With r²SCAN+rVV10, we obtain for the reaction H2O(g) → OH* + H* (dissociative adsorption; OH goes to the Si adatom and H to the Si rest atom) at an adatom and the nearest rest atom (bare Si and bare Si) on clean Si(111)-2×2 with adatoms (simulation box cross-sectional area: 1.54 nm2) a saddle-point distance R(O···Si) of the bond formed in the reaction of 1.89 Å, a saddle-point distance R(H···Si) of the bond formed in the reaction of 1.94 Å, a TS bond length of the scissile O-H bond of 1.18 Å and a lower bound for the imaginary frequency ν‡ at the saddle point of 765 cm^-1.